crystal; case; functional; remark; result
rutile SnO2(110), hydroxylated with 4.7 terminal OH/nm² and 4.7 bridging OH/nm²; reaction OH* + MeSO3H → O3SMe* + H2O (surface group's replacement), 1.29 nm² surface cell; transition-state theory on HSE06-D3(BJ)//r²SCAN+rVV10; "not checked against measurements; sensitive to the slab's thickness"; log10 of the rate constant of crossing the barrier in s⁻¹ (from an intermediate, 400 °C) 7.4
(0001)-oriented α-Al2O3 with a hydroxylated surface, 15.3 bridge-bonded OH per nm²; "reaction O-H* + O-AlMe(OiPr)* → (O)2Al(OiPr)* + CH4 (later ligand exchange; following O-H* + AlMe2(OiPr) → O-AlMe(OiPr)* + CH4; the grafted Al is bonded to one O and one OH of the surface), 1.37 nm² surface cell"; transition-state theory on r²SCAN+rVV10; this method missed its lab check on barriers; "log10 of the rate constant of crossing the barrier in s⁻¹ (100 °C) 1.1; log10 of the rate constant of crossing the barrier in s⁻¹ (200 °C) 3.6; log10 of the rate constant of crossing the barrier in s⁻¹ (300 °C) 5.2; log10 of the rate constant of crossing the barrier in s⁻¹ (400 °C) 6.4"
Si(001)-(2×1), bare except at the reaction site; "reaction GeH3* → GeH2* + H* (decomposition of an adsorbed fragment; the group's H moves to a surface Si atom that is three or more bonds from its site, and its Ge atom bonds to a surface Si atom that is two bonds from its site) at the two atoms of one dimer (Ge-GeH3 and Ge-H), 2.36 nm² surface cell"; transition-state theory on r²SCAN+rVV10; "this method missed its lab check on barriers; a bare dimer is flat rather than buckled in some state; a lower path may exist; a spin crossing wasn't calculated; a structure isn't fully relaxed"; "log10 of the rate constant of crossing the barrier in s⁻¹ (400 °C) 9.0; log10 of the rate constant of crossing the barrier in s⁻¹ (600 °C) 9.8; log10 of the rate constant of crossing the barrier in s⁻¹ (800 °C) 10.4; log10 of the rate constant of crossing the barrier in s⁻¹ (1000 °C) 10.8"
clean AlAs(110); reaction Ga (adatom) + Al (top layer) → Ga (top layer) + Al (adatom) (an adatom's exchange into the top layer), 1.36 nm² cell; transition-state theory on r²SCAN+rVV10; not checked against measurements; "log10 of the rate constant of crossing the barrier in s⁻¹ (400 °C) 1.8; log10 of the rate constant of crossing the barrier in s⁻¹ (550 °C) 3.8; log10 of the rate constant of crossing the barrier in s⁻¹ (700 °C) 5.2"
(2×1)-reconstructed Ge(100) carrying one Br on every dimer atom; etch step (*Ge)2(*GeBr)GeBr → the surface without it + GeBr2(g) (GeBr2 leaving, with its neighbour's Br), 1.28 nm² surface cell; transition-state theory on RPBE//r²SCAN+rVV10; "r2SCAN+rVV10 missed its lab check on barriers; for the first to leave a perfect terrace; the products lie above the transition state"; "log10 of the rate constant of crossing the barrier in s⁻¹ (25 °C) -16.8; log10 of the rate constant of crossing the barrier in s⁻¹ (250 °C) -3.2; log10 of the rate constant of crossing the barrier in s⁻¹ (600 °C) 4.1"
2×1-reconstructed Si(001), otherwise H-terminated; "reaction SiHCl* → Si* + HCl(g) (elimination from an adsorbed fragment; the group's Cl leaves with one of its own H atoms) bridging neighbouring atoms of two dimers in one row (Si and Si), 2.36 nm² surface cell"; transition-state theory on HSE06-D3(BJ)//r²SCAN+rVV10; "not checked against measurements; the reference surface relaxed to a lower form"; "log10 of the rate constant of crossing the barrier in s⁻¹ (400 °C) -5.0; log10 of the rate constant of crossing the barrier in s⁻¹ (600 °C) -0.7; log10 of the rate constant of crossing the barrier in s⁻¹ (800 °C) 2.1; log10 of the rate constant of crossing the barrier in s⁻¹ (1000 °C) 3.9"
a-SiO2 with 4.1 Si-CH3 groups/nm²; etch step (*O)3Si(CH3) + HF(g) + NH3(g) → (*O)3SiF + CH4(g) + NH3(g) (HF replacing CH3, with NH3 as the proton's relay), Si site, reactant r(Si-O) = 1.62, 1.64, 1.67 Å and r(Si-C) = 1.85 Å, rupture of the 1.85 Å bond, A_cell = 1.45 nm²; transition-state theory on HSE06-D3(BJ)//r²SCAN+rVV10 with a ωB97M-V cluster correction; "r2SCAN+rVV10 missed its lab check on barriers; a lower path may exist; may include the release of crowding strain; one patch of a glass that a learned potential made; one site of one small amorphous model"; "log10 of the rate constant of crossing the barrier in s⁻¹ (from the adsorbed state, 25 °C) -26.7; log10 of the rate constant of crossing the barrier in s⁻¹ (from the adsorbed state, 250 °C) -10.5; log10 of the rate constant of crossing the barrier in s⁻¹ (from the adsorbed state, 600 °C) -1.8"
Al(111) with 0.9 Br/nm² on the terrace; etch step *AlBr2 + *Br → AlBr3(g) (the Al is an adatom, and takes Br from the terrace), 1.10 nm² surface cell; transition-state theory on rev-vdW-DF2//r²SCAN+rVV10; "not checked against measurements; the products lie above the transition state"; log10 of the rate constant of crossing the barrier in s⁻¹ (from the start of the path, 600 °C) 12.3